First-principles data

Task: estimate the r2SCAN+rVV10 with HSE06 band edges result for Br replacing Sb in tetragonal Al2SbAs in P-4m2 (alloy with ordered site occupancies).
Answer: 0–0 transition energy for electron capture starting from charge state +1 0.75 eV, E_rel (e⁻ capture at q = +1) 0.95 eV, mean phonon energy of the q → q − 1 electron-capture transition with q = +1 15 meV, Huang–Rhys factor (lower bound) for electron capture in the +1 charge state 65.1 and classical barrier for nonradiative electron capture in the +1 charge state 0.01 eV